- atomic F adsorbed on Ir(111), with a quarter layer of O in fcc hollows (2×2), coverage 0.98 per nm²: vdW-DF2 shortest F_ads–Ir_surf bond distance 2.00 angstrom